r2SCAN meta-GGA gives an O atom (neighbours Ga at 1.85 Å (which has 4 O), Ga at 1.96 Å (4 O), Zn at 2.00 Å (4 O); 2.29 Å from the defect) at an O vacancy (charge +2; the missing O was bonded to 1 In, 1 Ga and 1 Zn; nearest metals In at 1.9 Å, Zn at 2.0 Å, Ga at 2.5 Å, Ga at 3.1 Å and Ga at 3.3 Å) in a-InGaZnO₄ model prepared by cooling at 270 K/ps (remark: such values missed their lab check; a learned potential made the glass) a NQCC C_Q for ¹⁷O of 3.41 MHz and an asymmetry η_Q of the quadrupole coupling tensor of 0.76.